gas-phase dissociative electron attachment e⁻ + WCl5(SMe) → WCl5⁻ + SMe by PBE0-D3(BJ)//ωB97X-D3(BJ) (remark: not checked against measurements) → thermochemical threshold at 0 K -1.84 eV
the gas-phase dissociative electron attachment e⁻ + CF3CHF → CF3CF + H⁻, parent molecule: 1,2,2,2-tetrafluoroethyl radical by PBE0-D3(BJ)//ωB97X-D3(BJ) (remark: not checked against measurements) → thermochemical threshold at 0 K 3.72 eV